At the LAK on r2SCAN geometries level, an O atom (bonded to 1 In, 2 Ga and 1 Zn; 2.70 Å from the defect) at interstitial H (charge +1; as a hydroxyl; nearest metals Zn at 2.3 Å, Ga at 2.4 Å, Zn at 2.8 Å, Zn at 2.9 Å and Zn at 3.1 Å) in low-density a-InGaZnO4 (ρ = 5.53 g/cm³) (remark: such values missed their lab check; a learned potential made the glass) shows a ¹⁷O quadrupolar coupling constant C_Q of -3.68 MHz.